{"compound": "amorphous InGaZnO4 of low density (4.75 g/cm³)", "system": "O atom (bonded to 2 Ga and 1 Zn; 3.34 Å from the defect) at interstitial H (charge -1; as a hydroxyl; nearest metals Ga at 2.4 Å, Zn at 2.7 Å, In at 2.7 Å, In at 2.9 Å and Ga at 2.9 Å)", "method": "HSE06 on r2SCAN geometries", "remark": "such values missed their lab check; a learned potential made the glass; it may ionize in a larger cell; metals trap two of the electrons, and in HSE06 such forms are almost never as stable as charge +1", "oxygen-17 quadrupolar coupling C_Q [MHz]": 5.11}